Simulation summary

Co2PtPdSi2 [P-4m2] by PET-OMat-S (machine-learned potential) → formation energy from the elements -0.47 eV per atom
NbSe2 [Pa-3] by DFT (LDA) → formation energy from the elements -0.46 eV per atom
Cs4In4Po3Te [Cm] by PET-MAD-S 1.6 (machine-learned potential) → formation energy from the elements -0.76 eV per atom
Al3TiZr4 [Fmmm] by DFT-PBEsol → formation energy from the elements -0.33 eV per atom
AlCu2Zr5 [I4/mmm] by SCAN+rVV10 (remark: doubtful: it includes the strain energy of another functional's geometry) → formation energy from the elements -0.23 eV per atom
ordered MnGa0.2Al0.8 [P4/mmm] by DFT (LDA) (remark: doubtful: it includes the strain energy of another functional's geometry) → formation energy from the elements -0.02 eV per atom
Hf6SnBi2 [P-62c] by rMS-RPBEl (remark: doubtful: it includes the strain energy of another functional's geometry) → formation energy from the elements -0.17 eV per atom
CaCo2Pb2 [I4/mmm] by MS0 → formation energy from the elements 0.11 eV per atom
CaLa3Pt2Si2 [P1] by DFT-HSE06 (remark: doubtful: it includes the strain energy of another functional's geometry) → formation energy from the elements -0.97 eV per atom
Br6CsKRe [F-43m] by DFT-HSE06 (remark: not the ground state; doubtful: it includes the strain energy of another functional's geometry) → formation energy from the elements -1.23 eV per atom
B2CoFe [P1] by DFT-r2SCAN (remark: doubtful: it includes the strain energy of another functional's geometry) → formation energy from the elements -0.22 eV per atom
C2LiMnO6 [R-3] by DFT-r2SCAN → formation energy from the elements -1.76 eV per atom